DFT results

At the HSE06-D3//r2SCAN+rVV10 level, XeF2 adsorbed on the clean In0.5Ga0.5As(110) surface (coverage 0.69 per nm², reacted: split into Xe (unbound), F (on Ga) and F (on As), 2 Xe-F bonds opened) (remark: the same calculation in r2SCAN+rVV10 missed its lab check; the alloy is an ordered stand-in; other products may be lower) shows a reactive adsorption energy from the gas (negative if exothermic) of -5.15 eV.

At the LAK on r2SCAN geometries level, bulk ZnSe (F-43m) in which Na substitutes for 6.25% of the Zn (N_Na = 1.4×10²¹ cm⁻³) (periodic charge-neutral doping, pristine r2SCAN lattice constants, SOC not included) (remark: not checked against measurements) shows a Fermi level below the valence band edge (undoped host with as many holes in jellium) of 0.219 eV.